Calculated properties

| Crystal | System | Theory | Remark | Core-level Hf 4f7/2 binding-energy shift (relative to the substrate's own line) [eV] | Initial-state part of the Hf 4f7/2 shift (relative to the substrate's own line) [eV] | Final-state (screening) part of the Hf 4f7/2 shift (relative to the substrate's own line) [eV] |
|---|---|---|---|---|---|---|
| clean m-HfO$_2$(001) | surface Hf atom (bonded to 6 O; 0.8 Å below the adsorbate-free surface's top heavy atom) beside intact adsorbed HCOOH, areal coverage of 0.95 per square nanometer | r2SCAN ΔSCF on r2SCAN+rVV10 geometries | its lab check passed, but had no case like this; the surface is metastable, as it has a lower form; at best metastable, as a reacted form is lower; a bond of the surface opens; less sure for a transition metal in a compound | 0.18 | 0.01 | 0.17 |